r²SCAN predicts that the (100) surface of HfNb2Sn (P21/m) (8.5 Å film) has an E_surf of 2.15 J m-2.
HISS predicts that GaAl2AsSb2 (I-4m2) has a calculated bandgap of 1.36 eV.
HISS gives KLiPdCl6 (P312) a calculated bandgap of 3.31 eV.
r²SCAN gives LaCoC2(010) surface (Cc) (5.4 Å film) a calculated bandgap of 0.21 eV.
HSE predicts that LaYRuCu(110) surface (F-43m) (9.8 Å film) has a WF of 2.87 eV.
In the lab, bulk LaTaN2O (phase not stated) shows an optical gap of 2.0 eV (powder, diffuse reflectance onset). TM predicts that LaTaN2O(010) surface (Pbcm) (5.6 Å film) has a calculated bandgap of 2.18 eV.
GGA-PBEsol predicts that an Ir(Zn)× center in Sr2IrZn (R3m) (28-atom cell, from the pure elements) has a formation enthalpy of 0.35 eV.
r²SCAN predicts that NbPd2(100) surface (I4/mmm) (8.4 Å film) has a mean nearest-neighbour distance of 2.633 angstrom, a geometric slab thickness excluding atomic radii of 6.639 angstrom and a minimum nearest-neighbour distance of 2.553 angstrom.
GGA-PBEsol predicts that the (100) surface of CsRb4F5 (C2/m) (11.6 Å film) has an E_vac − E_CBM of 1.23 eV.
optB88-vdW predicts that the (010) surface of Sr2LuBiO6 (P21/c) (11.9 Å film) (remark: doubtful: it includes the strain energy of another functional's geometry) has an E_surf of 1.40 J m-2.
HSE12s predicts that Ni4AuGa3 (P4/mmm) has a density of states within about 0.4 eV of the Fermi energy of 0.335 states/eV per atom.
vdW-DF3-opt2 gives SrTiN2(100) surface (P4/nmm) (17.3 Å film) an E_vac − E_CBM of 2.60 eV.
LDA predicts that Ru3Pt5Al8 (Pm-3m) has a volume of 13.4 Å3/atom.
HSE gives Hf3Zr9Mo3C13F2 (P1) (far pair) a density of states within about 0.4 eV of the Fermi energy of 0.198 states/eV per atom.
r²SCAN predicts that a neutral Bi vacancy in KBa2BiO (P4/mmm) (40-atom cell) has an average nearest-neighbor outward relaxation at the defect site of 0.050 angstrom and a largest displacement of a host atom of 0.120 angstrom.
GGA-PBEsol gives a Zn(In) center in Pt4In (C2/c) (1 in 6) (remark: doubtful: it relaxed to a cell whose proportions differ from the given one's by over 8%) a substitution energy E_sub of 0.33 eV.
HSE gives scheelite-type SrZnF4 a calculated minimum direct band gap of 7.441 eV.
GGA-PBEsol predicts that Y2RhGa3(10-10) surface (P6_3/mmc) (4.7 Å film) has an E_surf of 1.27 J m-2.
MACE-MPA-0 (machine-learned potential) gives SnGe2Si3C2 (Cm) (remark: doubtful: it relaxed to a cell whose proportions differ from the given one's by over 8%) a formation energy per atom of 0.40 eV/atom.
GW (G0W0@PBE) gives Y substituting for In (site 1 of 2) in In2GaAl5N8 (Cm) (1 in 4) a calculated largest eigenvalue gap in the neighborhood of the Fermi level of 3.197 eV and a calculated energy gap between occupied and unoccupied states of 3.197 eV.
HSE gives an In(Sn)× center in Rh6In3B2Sn2 (P-62m) (26-atom cell) a density of states within about 0.4 eV of the Fermi energy of 0.292 states/eV per atom.
PET-OMat-S (machine-learned potential) predicts that a H(i)× center in BaZn2Ga6 (P4/mmm) (36-atom cell, from the pure elements) has a formation enthalpy of 0.57 eV.
GGA-PBEsol gives a V(Ag)× center (site 2 of 3) in Ag5Al3 (C2/m) (24-atom cell, Ag-rich) a formation enthalpy of 0.75 eV.
r²SCAN gives Ti5NbC3N3 (P3m1) a density of states within about 0.4 eV of the Fermi energy of 0.333 states/eV per atom.